DFT results

With RPBE at r2SCAN's lattice, we obtain for the F_i–In_Ga center in α-gallium(III) nitride (charge -1, Cs symmetry) (remark: further local modes may be missing) a mean distance from F to 3 Ga neighbours (for the defect's F) of 2.031 Å.